Simulation summary

According to DFT (r2SCAN), Ga₄Pd₇CoSc₂Mg₂ [Immm] (two dopants in close proximity) has a closest separation of the Co atom pair of 3.065 angstrom.

At the hybrid DFT (HSE06) level, CoLi₁₇O₁₈ [R3m] (pair in the far arrangement) shows a closest separation of the Co atom pair of 4.017 angstrom.

At the DFT (r2SCAN) level, CoRh7Al8 [I4/mmm] (close pair) shows a closest separation of the Co atom pair of 2.949 angstrom.

At the DFT (r2SCAN) level, CoSi₃₁ [P1] (middle dopant pair) (remark: doubtful: a label or description may not fit the structure that was computed) shows a closest separation of the Co atom pair of 3.822 angstrom.

According to DFT (r2SCAN), Fe8CoPt5Ni2 [P-1] (far pair) has a closest separation of the Co atom pair of 4.463 angstrom.

According to DFT (r2SCAN), Nb12Al13Co [P1] (middle pair) has a closest separation of the Co atom pair of 4.475 angstrom.

At the DFT (r2SCAN) level, CoMg₇Ge₆O₂₁ [R3̄] (middle dopant pair) shows a closest separation of the Co atom pair of 4.002 angstrom.

At the DFT (r2SCAN) level, Ti6Zn5CoN2 [Imma] (far pair) shows a closest separation of the Co atom pair of 4.012 angstrom.